formula, symmetry, system, theory, remark, result
K2Mn(SeO3)2, R-3m, -, r2SCAN+U, -, average phonon frequency of the K atoms 119 cm-1; average phonon frequency of the Mn atoms 179 cm-1; average phonon frequency of the Se atoms 256 cm-1; average phonon frequency of the O atoms 398 cm-1
SnP2O6F2, P-3, -, r2SCAN+rVV10, -, formation enthalpy -2.44 eV atom⁻¹
ScLuO3, Pnma, hole carriers, r2SCAN + spin-orbit coupling, -, Seebeck coefficient at 600 K and a carrier concentration of 1e+18 cm⁻³ 820 uV/K; Seebeck coefficient at 600 K and a carrier concentration of 1e+19 cm⁻³ 622 uV/K; Seebeck coefficient at 600 K and a carrier concentration of 1e+20 cm⁻³ 423 uV/K; Seebeck coefficient at 600 K and a carrier concentration of 1e+21 cm⁻³ 227 uV/K
Li3BO3, P21/c, calculated at 600 K, DFT (r2SCAN), -, lattice thermal conductivity along the a axis within a single 100 nm grain 3.5 W/(m·K); b-axis lattice thermal conductivity of a single 100 nm grain 2.9 W/(m·K); κL along c in a single 100 nm grain 3.6 W/(m·K)
SrAl2S4, Cccm, electrons, r2SCAN + spin-orbit coupling, -, Seebeck coefficient at 900 K and a carrier concentration of 1e+18 cm⁻³ -652 uV/K; Seebeck coefficient at 900 K and a carrier concentration of 1e+19 cm⁻³ -455 uV/K; Seebeck coefficient at 900 K and a carrier concentration of 1e+20 cm⁻³ -262 uV/K; Seebeck coefficient at 900 K and a carrier concentration of 1e+21 cm⁻³ -97 uV/K
Zn2(BO3)(OH), P21, holes, r2SCAN + spin-orbit coupling, -, Seebeck coefficient at 600 K and a carrier concentration of 1e+18 cm⁻³ 793 uV/K; Seebeck coefficient at 600 K and a carrier concentration of 1e+19 cm⁻³ 595 uV/K; Seebeck coefficient at 600 K and a carrier concentration of 1e+20 cm⁻³ 397 uV/K; Seebeck coefficient at 600 K and a carrier concentration of 1e+21 cm⁻³ 198 uV/K
AlAgSe2, P42/m, -, r2SCAN+rVV10 and r2SCAN, -, ν of the strongest IR band 318 cm-1; infrared intensity IIR of the strongest IR-active phonon 451 km/mol; total intensity of the IR-active modes 713 km/mol; highest polar LO phonon frequency 384 cm-1
La4As3, I-43d, -, DFT (r2SCAN), -, phonon energy ħω below which 50% of the resistivity ρ(77 K) arises 9.3 meV
CaSrN, C2/m, -, DFT (r2SCAN), -, Tc (μ* = 0.10) 0.00 K; Tc (μ* = 0.16) 0.00 K
BiK3O3, I-43m, -, DFT (r2SCAN), -, upper limit of the phonon spectrum 592 cm-1; phonon band center 212 cm-1; Debye temperature from the first moment of the phonon density of states 408 K; largest phonon band gap 146 cm-1; phonon zero-point energy EZP 39.5 meV per atom; specific heat at constant volume at 298 K 0.416 J/g·K
marcasite-type RuSb2, -, -, HSE06 + spin-orbit coupling, -, electrical conductivity per relaxation time σ/τ of the undoped material at 300 K 0.00011 ×10¹⁸ per Ω m s; electrical conductivity per relaxation time σ/τ of the undoped material at 600 K 0.051 ×10¹⁸ per Ω m s; electrical conductivity per relaxation time σ/τ of the undoped material at 900 K 0.55 ×10¹⁸ per Ω m s
Na3ScB2O6, P21/c, -, DFT (r2SCAN), -, highest polar LO phonon frequency 1405 cm-1
TiK2Si3O9, R3, -, DFT (r2SCAN), signs depend on the cell's orientation, nonlinear optical coefficient d11 1.62 pm/V; nonlinear optical coefficient d33 -0.61 pm/V; nonlinear optical coefficient d31 0.45 pm/V; nonlinear optical coefficient d22 0.15 pm/V
MgHgZn2S4, I-42m, -, DFT (r2SCAN), -, V/N 21.8 A^3/atom
Ga3CuP2Se2, P-4m2, -, DFT (r2SCAN), -, upper limit of the phonon spectrum 391 cm-1; highest zone-center longitudinal optical phonon frequency 383 cm-1; phonon band center 203 cm-1; Debye temperature from the first moment of the phonon density of states 389 K; largest phonon band gap 63 cm-1; phonon zero-point energy EZP 37.7 meV per atom
GaCoFeTi, F-43m, hole carriers, r2SCAN + spin-orbit coupling, "The undoped crystal's own electrons and holes change the coefficient by 10 μV/K or more up to 10¹⁹ per cm³ at 300 K, up to 10²⁰ at 600 K and up to 10²⁰ at 900 K, and the second set's often at heavier doping and lower temperature too. Those values hang on the gap, and on giving electrons and holes the same relaxation time. HSE06 gives these bands a gap of 1.01 eV", Seebeck coefficient at 300 K and a carrier concentration of 1e+18 cm⁻³ 46 uV/K; Seebeck coefficient at 300 K and a carrier concentration of 1e+19 cm⁻³ 97 uV/K; Seebeck coefficient at 300 K and a carrier concentration of 1e+20 cm⁻³ 99 uV/K; Seebeck coefficient at 300 K and a carrier concentration of 1e+21 cm⁻³ 25 uV/K